{"compound": "Al2O3/In0.5Ga0.5As(110) interface with a nearby arsenic vacancy", "system": "0.6 Å into the In0.5Ga0.5As from interface 1, the upper (110) face of In0.5Ga0.5As against Al2O3, at a site bonded to 1 Al + 2 Ga + 1 In", "method": "HSE06", "remark": "one site in one model", "net spin moment (charge state +3) [μB]": 0.00, "shortest distance across the vacancy, Ga-In (charge state +3) [Å]": 4.53}
{"compound": "interstitial H at the interfaces of SiO2 on both polar surfaces of GaN", "system": "1.6 Å into the amorphous SiO2 from interface 1, the Ga face, (0001), of GaN against SiO2, bonded to 1 O at charge +1, bonded to 1 Ga at charge -1", "method": "HSE06", "remark": "one site in one model; the H stays a proton, with its electrons on the stack's own atoms", "net spin moment (charge state 0) [μB]": 1, "length of the H atom's shortest bond, to O (charge state 0) [Å]": 0.988, "intrinsic atomic orbital (IAO) charge of the H atom (charge state 0) [e]": 0.43, "largest Hirshfeld spin of one atom, on Ga (charge state 0) [μB]": 0.52}
{"compound": "vacant As site close to the coherent, pseudomorphic In0.5Al0.5As/In0.5Ga0.5As(001) interface", "system": "3.7 Å into the In0.5Ga0.5As from interface 1, at a site bonded to 2 Ga + 2 In", "method": "HSE06", "remark": "one site in one model; the defect moves or rebonds away from this site", "net spin moment (charge state -3) [μB]": 0.00, "shortest distance across the vacancy, Ga-In (charge state -3) [Å]": 2.66}
{"compound": "Si vacancy near the HfSiO4/Si(001) interface", "system": "1.8 Å into the Si from interface 1, the upper (001) face of Si against HfSiO4, at a site bonded to 4 Si", "method": "HSE06", "remark": "one site in one model; the defect moves or rebonds away from this site", "net spin moment (charge state +1) [μB]": 1, "shortest distance across the vacancy, Si-Si (charge state +1) [Å]": 3.15, "largest Hirshfeld spin of one atom, on Si (charge state +1) [μB]": 0.53}